Computed values

According to PBE, a (0001)-oriented rhombohedral Mo4Ta surface in R-3m (13.7 Å thick layer) has an electronic DOS in a window of about ±0.2 eV centered on the Fermi energy of 0.718 states/eV per atom. According to PBE, a (11-20)-oriented hexagonal AsBiNi2 surface in P-6m2 (7.6 Å thick layer) has a work function φ of 4.54 eV. According to r2SCAN, a substitutional tin impurity at the bismuth site (Sn_Bi) in a sheet of Bi2MnTe4 (doped with 12.5% tin) (remark: doubtful) has a work function φ of 5.00 eV. At the RPBE level, a substitutional fluorine impurity at the oxygen site (F_O) (next to 1 Hf and 2 W) in orthorhombic HfO8TiW2 in Cmmm (sublattice concentration 1/16) shows an electronic DOS in a window of about ±0.4 eV centered on the Fermi energy of 0.346 states/eV per atom.